Calculated properties

formula, space group, functional, photomask dense-line image contrast [%], reticle-induced offset in best focus between two pitches [nm]
Sc2WC3, Immm, "Meep, on r2SCAN", 94.2, 6.9
W3Ge, "Pm-3n, no. 223", "Meep, on r2SCAN", 93.5, 6.9
TaWAs2, P-6m2, "Meep, on r2SCAN", 94.2, 4.7
Hf2OsRh, Fm-3m, "Meep, on r2SCAN", 94.7, 5.9
TiWRe2, "Fm-3m, no. 225", "Meep, on r2SCAN", 90.6, 11.8
NbIr2B2, "C2/m, no. 12", "Meep, on r2SCAN", 95.8, 6.1
Nb5SiSb2, "I4/mcm, no. 140", "Meep, on r2SCAN+rVV10", 97.0, 5.2
PrHg6, "P4/mmm, no. 123", "Meep, on r2SCAN", 94.7, 16.7